{"compound": "monoclinic Ga2MgSr2As4", "space_group": "#12", "system": "shear strain of +4.5% between the [100] and [010] directions", "method": "MS-PBEl", "density of states within about 0.2 eV of the Fermi energy [states/eV per atom]": 0.106}
{"compound": "CaSbAsO6", "space_group": "P312", "method": "DFT (PBEsol)", "direction-averaged hole mass mh (harmonic mean) [mₑ]": 3.484}
{"compound": "tetragonal Al6PtCo3Ru2", "space_group": "#123", "method": "HISS", "magnetic moment [μB per atom]": 0.33}
{"compound": "Sr2ScFe3O9", "space_group": "P-3m1", "method": "DFT (r2SCAN)", "ρ [g/cm³]": 5.375, "average nearest-neighbor distance [Å]": 2.043, "lattice constant a [Å]": 5.394, "length of lattice vector c [Å]": 6.518, "mean bond length between the Sc site and its 12 nearest neighbours [Å]": 2.630}